Calculated properties

BeZnPb2As4 (space group Ama2, No. 40) was studied in DFT (PBEsol), where its E_f equals 0.03 eV atom⁻¹. Within DFT (r2SCAN), TiVF6 (space group I4/mmm, No. 139) is found to have an E_f of -3.52 eV atom⁻¹. Within hybrid DFT (HSE06), AuRuNiSi3 (space group Pm) is found to have an E_f of -0.32 eV atom⁻¹. Pd2AgCu3 (space group P4/mmm) was studied in MACE-MPA-0 (machine-learned potential), where its E_f equals -0.06 eV atom⁻¹. In3Ga4P4As3 (space group R3m) was studied in hybrid DFT (HSE06), where its E_f equals -0.39 eV atom⁻¹. Within DFT (PBEsol), HfTaNbN3 (space group P3m1) is found to have an E_f of -1.43 eV atom⁻¹. Li5PO5 (space group C2/m, No. 12) was studied in PBEsol+D3(BJ) (remark: doubtful: it includes the strain energy of another functional's geometry), where its E_f equals -2.10 eV atom⁻¹. Sr2YScCu4Zn4 (space group C2/m, No. 12) was studied in BLYP (remark: doubtful: it includes the strain energy of another functional's geometry), where its E_f equals -0.34 eV atom⁻¹. Within DFT (PBEsol), Ni6ZnIn (space group P-6m2, No. 187) (spins ferromagnetic) is found to have an E_f of -0.08 eV atom⁻¹. Ni2Fe2Co3 (space group R3m, No. 160) was studied in SevenNet-0 (machine-learned potential), where its E_f equals 0.02 eV atom⁻¹. NbNiPt (space group Pma2, No. 28) was studied in MACE-MPA-0 (machine-learned potential), where its E_f equals -0.31 eV atom⁻¹. Ta3W2Mo4 (space group P-3m1, No. 164) was studied in hybrid DFT (HSE06), where its E_f equals -0.15 eV atom⁻¹. Within WC, Na6O2ClBr (space group Cmmm, No. 65) (remark: doubtful: it includes the strain energy of another functional's geometry) is found to have an E_f of -1.55 eV atom⁻¹. CdBi2O4 (space group C2/m) was studied in hybrid DFT (HSE06), where its E_f equals -0.98 eV atom⁻¹. Within WC, W6Ni7 (space group R-3m, No. 166) (remark: doubtful: it includes the strain energy of another functional's geometry) is found to have an E_f of -0.05 eV atom⁻¹. MgAgInSe2S (space group P1, No. 1) (P1 order with 50% unlike pairs) was studied in DFT (r2SCAN), where its E_f equals -0.86 eV atom⁻¹. Within PBEsol+D3(BJ), CsCdSb (space group P6_3mc, No. 186) is found to have an E_f of -0.24 eV atom⁻¹. KLiSe (space group P4/nmm, No. 129) was studied in DFT (PBEsol), where its E_f equals -1.22 eV atom⁻¹. Within MACE-MPA-0 (machine-learned potential), Rb2KHg3Bi2 (space group R-3m, No. 166) is found to have an E_f of -0.16 eV atom⁻¹. Within rev-vdW-DF2, BiInSe2Te (space group R-3m, No. 166) is found to have an E_f of -0.34 eV atom⁻¹. Within PET-OMat-S (machine-learned potential), Mn2Fe3Pd2Ni3 (space group P4/mmm, No. 123) is found to have an E_f of -0.04 eV atom⁻¹. CdGeTeO6 (space group P-31m, No. 162) was studied in PBEsol+D3(BJ) (remark: doubtful: it includes the strain energy of another functional's geometry), where its E_f equals -1.23 eV atom⁻¹. TaPd9Ga2 (space group I4/mmm) (I4/mmm order with 56% unlike pairs) was studied in PET-OMat-S (machine-learned potential), where its E_f equals -0.51 eV atom⁻¹. V3InN (space group Pm-3m, No. 221) was studied in RPA@r²SCAN, where its E_f equals -0.49 eV atom⁻¹.